| Formula | System | Functional | Remark | Result |
|---|---|---|---|---|
| wurtzite AlN(0001) film sandwiched between Si-terminated CoSi2(111) electrodes under short-circuit conditions | 8 cation monolayers, fluorite-structured CoSi2 epitaxially strained to the film, atomically sharp interfaces, single domain | r2SCAN+rVV10 | not checked against measurements; an electrode reconstructed | zero-field out-of-plane polarisation of the structure at the film centre, referenced to the layered hexagonal structure 136.4 μC/cm²; electric displacement field (D) at the film midplane 137.6 μC/cm²; εzz at the film center (relative to bulk at the same in-plane lattice) 0.1 % |
| the reaction Al(C2H5)(hfac)* → Al(C2H5)* + hfac* on Al-terminated θ-CuAl2(001) | hfac: hexafluoroacetylacetonate | r2SCAN+rVV10//rev-vdW-DF2 | this method puts whole depositions too far uphill; the surface itself rearranges | energy of reaction with all species adsorbed separately 0.50 eV |